{"formula": "Cu2 Ge1 S1 Te3 Zn1", "sg": "Cm", "xc": "PBEsol", "electronic density of states near the Fermi level (within about 0.4 eV) [states/eV per atom]": 0.151}
{"formula": "N6 Nb1 Ti1 Zr4", "sg": "P3m1", "case": "neutral Zr-on-Nb antisite defect, 48-atom simulation cell", "xc": "r2SCAN", "electronic density of states near the Fermi level (within about 0.4 eV) [states/eV per atom]": 0.349}
{"formula": "Hf1 Ni1 Pt2 Si4", "sg": "Pm", "case": "Ag dopant on a Pt site (9-fold site), 1/8 substitution", "xc": "r2SCAN", "electronic density of states near the Fermi level (within about 0.4 eV) [states/eV per atom]": 0.342}
{"formula": "L12 NbRu3", "case": "Li dopant on a Ru site, 1/24 substitution", "xc": "r2SCAN+D3(BJ)", "electronic density of states near the Fermi level (within about 0.4 eV) [states/eV per atom]": 0.995}
{"formula": "Ni3Sn-type Ti3In", "case": "Cu dopant on an In site, doped with 25% copper", "xc": "OFR2", "electronic density of states near the Fermi level (within about 0.4 eV) [states/eV per atom]": 1.345}
{"formula": "SnGeTe3", "sg": "P-31m", "xc": "LDA", "electronic density of states near the Fermi level (within about 0.4 eV) [states/eV per atom]": 0.334}
{"formula": "Al2 Cu4 Hf1 Sr1", "sg": "P-6m2", "xc": "r2SCAN", "electronic density of states near the Fermi level (within about 0.4 eV) [states/eV per atom]": 0.442}
{"formula": "CuInHfO4", "sg": "Pmc21", "case": "Zr substituting for Hf, 1 in 4", "xc": "HSE06", "electronic density of states near the Fermi level (within about 0.4 eV) [states/eV per atom]": 0.116}
{"formula": "L12 TaRh3", "sg": "Pm-3m", "xc": "r2SCAN", "electronic density of states near the Fermi level (within about 0.4 eV) [states/eV per atom]": 0.556}
{"formula": "Hf3 Te2", "sg": "I4/mmm", "case": "Sc dopant on a Hf site (10-fold site), 1/15 substitution", "xc": "r2SCAN+D3(BJ)", "electronic density of states near the Fermi level (within about 0.4 eV) [states/eV per atom]": 0.548}
{"formula": "Mn2CoAl3", "sg": "P4/mmm", "xc": "LDA", "electronic density of states near the Fermi level (within about 0.4 eV) [states/eV per atom]": 0.528, "spin polarisation of the electronic states near the Fermi level [%]": -31.06, "max. atomic spin moment ms [μB]": 2.669}
{"formula": "As1 S2 Sc4 Si1", "sg": "P2/m", "case": "Al dopant on a Si site, 1/4 substitution", "xc": "TM", "electronic density of states near the Fermi level (within about 0.4 eV) [states/eV per atom]": 0.325}
{"formula": "La9 Sc1 Sn2", "sg": "P4/mmm", "xc": "mBEEF", "electronic density of states near the Fermi level (within about 0.4 eV) [states/eV per atom]": 1.308}
{"formula": "Ag4 Al5 Ni1", "sg": "Pm", "case": "Si dopant on an Al site (site 1 of 5), 1/20 substitution", "xc": "BEEF-vdW", "electronic density of states near the Fermi level (within about 0.4 eV) [states/eV per atom]": 0.311}
{"formula": "Ni4Ag3In3", "sg": "P-3m1", "case": "Pb substituting for In (11-fold site), 1 in 9", "xc": "PBEsol", "electronic density of states near the Fermi level (within about 0.4 eV) [states/eV per atom]": 0.582}
{"formula": "Au6 Bi1 Sn2", "sg": "C2/c", "case": "Sb dopant on a Bi site, 1/4 substitution", "xc": "r2SCAN+rVV10", "electronic density of states near the Fermi level (within about 0.4 eV) [states/eV per atom]": 0.352}